formula	symmetry	system	method	result
V$_2$NiSi$_2$	Immm	-	AM05	DOS within ~0.2 eV of E$_F$ 0.517 states/eV per atom
MgZn$_3$SSe$_3$	Pmm2	-	DFT (r2SCAN)	E$_f$ -1.0 eV/atom
SrPt$_2$Ga$_3$	P6/mmm	-	DFT (PBEsol)	elastic modulus C$_{33}$ 225.8 GPa; elastic modulus C$_{44}$ 39.76 GPa; Poisson's ratio (Voigt–Reuss–Hill average) 0.341; longitudinal acoustic velocity (polycrystalline average) 3.926 km/s; aggregate shear-wave velocity V$_S$ 1.931 km/s; Θ$_D$ (elastic) 244.4 K
ZrTiNi2Ge4	P4mm	at 15 GPa	hybrid DFT (HSE06)	DOS within ~0.2 eV of E$_F$ 0.425 states/eV per atom